- Cr3Si-type Nb3Si, at 6 GPa: DFT-PBEsol (remark: without LO-TO splitting) ω_max(Γ) 290 cm^-1
- Sr2Bi2O4BrCl (space group Amm2), -0.75% biaxial strain in the (001) plane: DFT-PBE hole eff. mass (directional harmonic avg.) 2.696 m_0, strain energy Es 1.029 meV/atom, direction-averaged in-plane stress σip (positive for tension) -0.901 GPa